First-principles data

formula	space group	method	permittivity at 633 nm (ε1)	permittivity at 633 nm (ε2)
La3Mg2Ga	Cmmm	DFT-r2SCAN	-5.4	21
TiGe	Cmcm	DFT-r2SCAN	-0.21	19
La6Zn5Sb	Cmmm	DFT-r2SCAN	-8.0	21
ordered Ta0.4375Nb0.5625	Pm-3m	DFT-r2SCAN	-2.7	11
ruthenium	Fmm2	DFT-r2SCAN	-18	66
MoMn4Al	F-43m	DFT-r2SCAN	6.5	31
Rh2Pt	Immm	DFT-r2SCAN	-35	30
Mg4TiRh5	P4/mmm	DFT-r2SCAN	-3.0	14